DFT results

* CrMn<sub>6</sub>Al<sub>5</sub> (Cmmm, no. 65): r2SCAN formation energy -0.26 eV/atom
* FrNbCl<sub>6</sub> (C2/c, no. 15): r2SCAN+rVV10 formation energy -1.84 eV/atom
* Mg2FeO3 (Cm): r2SCAN+U formation energy -2.50 eV/atom
* Ir<sub>3</sub>Ge<sub>2</sub>P<sub>2</sub> (P2<sub>1</sub>/c, no. 14): r2SCAN formation energy -0.45 eV/atom
* Zr3Ir2Pd (Cmmm): r2SCAN formation energy -0.81 eV/atom
* Ba<sub>2</sub>PtZn<sub>3</sub> (Fmmm, no. 69): r2SCAN formation energy -0.45 eV/atom
* Mg<sub>2</sub>HfSnN<sub>4</sub> (P2/m, no. 10): r2SCAN formation energy -1.01 eV/atom
* Ca<sub>2</sub>NiH<sub>4</sub> (C2/c, no. 15): r2SCAN formation energy -0.57 eV/atom
* Rh<sub>2</sub>PtAl (Cmmm, no. 65): r2SCAN formation energy -0.56 eV/atom
* Ca<sub>3</sub>Ni<sub>4</sub>Si<sub>4</sub> (Immm, no. 71): r2SCAN formation energy -0.58 eV/atom
* Rb<sub>2</sub>GeBr<sub>2</sub>Cl<sub>4</sub> (I4/mmm, no. 139): r2SCAN+rVV10 formation energy -1.55 eV/atom
* KAg<sub>2</sub>NpCl<sub>8</sub> (P-1, no. 2): r2SCAN+rVV10 formation energy -1.54 eV/atom
* Eu2VSbO7 (Ima2): r2SCAN formation energy -2.72 eV/atom
* Cs3RbTh2Te6 (C2/m): r2SCAN+rVV10 formation energy -1.45 eV/atom
* Ta2NbMo8 (C2/m): r2SCAN formation energy -0.11 eV/atom
* Y<sub>2</sub>Au<sub>3</sub>Al<sub>5</sub> (Ibam, no. 72): r2SCAN formation energy -0.73 eV/atom
* Ba<sub>2</sub>CrUS<sub>6</sub> (C2/m, no. 12): r2SCAN formation energy -1.87 eV/atom
* RaInSb (Pnma, no. 62): r2SCAN+rVV10 formation energy -0.83 eV/atom
* Ca<sub>3</sub>P (Pnma, no. 62): r2SCAN+rVV10 formation energy -0.76 eV/atom
* Ba<sub>2</sub>LaMg (P4mm, no. 99): r2SCAN formation energy 0.01 eV/atom
* BaCu<sub>3</sub>Ga<sub>2</sub> (Cmcm, no. 63): r2SCAN formation energy -0.25 eV/atom
* Hg<sub>3</sub>SnTe<sub>2</sub>F<sub>6</sub> (P-3m1, no. 164): r2SCAN+rVV10 formation energy -1.68 eV/atom
* LuY5S6 (C2/m): r2SCAN formation energy -2.23 eV/atom
* CaMn<sub>2</sub>(PO<sub>4</sub>)<sub>2</sub> (C2/c, no. 15): r2SCAN+U formation energy -2.69 eV/atom
* HfTa<sub>2</sub>AlC<sub>2</sub> (P6<sub>3</sub>/mmc, no. 194): r2SCAN formation energy -0.77 eV/atom
* Sc<sub>6</sub>SnGe<sub>2</sub>S<sub>3</sub> (C2/m, no. 12): r2SCAN formation energy -1.44 eV/atom
* Sr<sub>2</sub>NiPt<sub>3</sub>Si<sub>4</sub> (P-4m2, no. 115): r2SCAN formation energy -0.87 eV/atom
* Zr<sub>2</sub>Pd<sub>3</sub>Zn (P4mm, no. 99): r2SCAN formation energy -0.70 eV/atom
* FeAuSb<sub>6</sub> (C2/m, no. 12): r2SCAN+rVV10 formation energy 0.02 eV/atom
* Sc<sub>6</sub>MgBi<sub>2</sub> (P-62m, no. 189): r2SCAN formation energy -0.36 eV/atom
* Ti<sub>5</sub>Mn<sub>4</sub>Ir (P4/mmm, no. 123): r2SCAN formation energy -0.34 eV/atom
* Nb4NiB (P4/mcc): r2SCAN formation energy -0.33 eV/atom